Computed values

rhombohedral B₆P(0001) on top of cubic HfO₂(111)
functional: r²SCAN+rVV10
work of separation: 1.97 J/m²
shortest distance across: 1.39 Å
interface dipole: 1.30 eV